Calculated properties

* Al31Sn16BiTe16 (P2): HSEsol formation energy -0.15 eV atom⁻¹